First-principles data

PET-OMat-S (machine-learned potential) gives Mg2Cd2Hg4Te7Se (space group I4mm, #107) a Debye characteristic temperature from elastic data of 164.3 K.

PBEsol gives VWAl (space group P3m1, #156) a Debye characteristic temperature from elastic data of 410.6 K.

PBEsol predicts that Sc3AsTe3 (space group P21/m) has a Debye characteristic temperature from elastic data of 263.1 K.

PBEsol predicts that Hf2ZrNi (space group P4/mmm, #123) has a Debye characteristic temperature from elastic data of 276.5 K.

SevenNet-0 (machine-learned potential) predicts that Sc2Al3Si2 (space group C2/m) has a Debye characteristic temperature from elastic data of 391.4 K.

PBEsol predicts that ZrNbNiP (space group P2_1/m, #11) has a Debye characteristic temperature from elastic data of 497.2 K.

SevenNet-l3i5 (machine-learned potential) predicts that IrCuS3 (space group C2/m, #12) has a Debye characteristic temperature from elastic data of 247.2 K.

PBEsol predicts that KCN6O2 (space group P-1, #2) has a Debye characteristic temperature from elastic data of 264.9 K.

HSE06 gives BaAlGa3O7 (space group P6_3, #173) a Debye characteristic temperature from elastic data of 540.2 K.

HSE06 predicts that CaMgF4 (space group I41md) has a Debye characteristic temperature from elastic data of 440.7 K.

PBEsol predicts that Sc2IrPt3 (space group R-3m, #166) has a Debye characteristic temperature from elastic data of 329.0 K.

r2SCAN gives BaSr3Se3Te (space group Immm) a Debye characteristic temperature from elastic data of 237.9 K.